Calculated properties

LAK run on CoGeNiSi (space group P2_1, No. 4), +1.6% biaxial strain in the (001) plane finished: electronic DOS in a window of about ±0.2 eV centered on the Fermi energy = 0.457 states/eV per atom
WC run on CGeSi2 (space group P3m1, No. 156), -2.4% uniaxial strain along [0001] finished: electronic DOS in a window of about ±0.2 eV centered on the Fermi energy = 0.204 states/eV per atom, ⟨vF⟩ = 4.597 10⁵ m/s
GFN1-xTB (tight binding) run on CSi3 (space group R3m, No. 160), +1.2% biaxial strain in the (0001) plane finished: electronic DOS in a window of about ±0.2 eV centered on the Fermi energy = 0.072 states/eV per atom, strain energy = 2.684 meV atom⁻¹, half-trace of the in-plane stress tensor (compression negative) = 2.361 GPa
GGA-PBEsol run on AsCeCrS (space group P4/nmm, No. 129) (remark: doubtful) finished: electronic DOS in a window of about ±0.2 eV centered on the Fermi energy = 0.686 states/eV per atom
MS2 run on CNb2Si (space group Pmmn, No. 59), at 16 GPa finished: electronic DOS in a window of about ±0.2 eV centered on the Fermi energy = 0.495 states/eV per atom
WC run on CN2NbTi2 (space group Immm, No. 71) finished: electronic DOS in a window of about ±0.2 eV centered on the Fermi energy = 0.362 states/eV per atom
GFN1-xTB (tight binding) run on TiMoSe4 (space group P-6m2), +0.75% shear strain between [0001] and [11-20] (remark: doubtful: it relaxed to a cell whose proportions differ from the given one's by over 8%) finished: electronic DOS in a window of about ±0.2 eV centered on the Fermi energy = 0.321 states/eV per atom, strain energy = -0.013 meV atom⁻¹, shearing stress (τ) = -0.022 GPa
GGA-PBEsol run on Al2CoMnPt4 (space group R-3m, No. 166), at 5 GPa finished: electronic DOS in a window of about ±0.2 eV centered on the Fermi energy = 0.878 states/eV per atom, spin polarization P close to the Fermi level = -52.65 %, maximum local spin moment = 3.640 Bohr magnetons